Formula & Symmetry & measured & Theory & Result \\
\hline
K$_{2}$NaAlP$_{2}$ & Ibam & K2NaAlP2 (phase not stated): density = 2.1 g/cm³ (orthorhombic, X-ray density) & r²SCAN & theoretical density 2.09 g/cc; E$_{compound}$ − E$_{competing}$ phases -62 meV atom⁻¹; cohesive energy (E$_{coh}$) 2.90 eV/atom \\
FeCoP & P$\bar{6}$2m & - & r²SCAN & formation energy per atom -0.4 eV/atom \\
Mo$_{4}$CP$_{3}$ & P6$_{3}$/mmc & - & r²SCAN & theoretical density 7.45 g/cc; E$_{compound}$ − E$_{competing}$ phases 120 meV atom⁻¹; cohesive energy (E$_{coh}$) 5.49 eV/atom; DOS at the Fermi level 0.47 per eV per atom \\
CsNi2F6 & Fd-3m & - & r2SCAN+U & magnetic polarization J 0.27 T; magnitude of the spin polarization at the Fermi level 100 %; lowest energy among non-FM spin configurations, referenced to FM 29 meV per magnetic atom \\
Rb2LiGaF6 & Fm-3m & - & r2SCAN, harmonic & min. optical phonon freq. at Γ (DFT-r2SCAN, neg. if imag.) 111 cm^-1; r2SCAN frequency of the highest-lying Γ phonon before the LO-TO correction 508 cm^-1; min. cell-doubling phonon freq. (r2SCAN, imaginary as negative) 58 cm^-1; softest unstable phonon frequency calculated with the r2SCAN functional (negative, or 0 if there is none) 0 cm^-1; phonon cutoff frequency from r2SCAN 508 cm^-1; mode-averaged phonon frequency ω$_{avg}$ from the r2SCAN meta-GGA 235 cm^-1 \\
MgZrN$_{2}$ & I4$_{1}$/amd & - & HSE06 & calculated E$_{gap}$ 1.6 eV \\
Rb$_{3}$MnO$_{3}$ & P$\bar{1}$ & - & r²SCAN & theoretical density 4.22 g/cc; cohesive energy (E$_{coh}$) 3.66 eV/atom \\
Li$_{5}$CdSnSb & R3m & - & r2SCAN+rVV10 & E$_{compound}$ − E$_{competing}$ phases 27 meV atom⁻¹ \\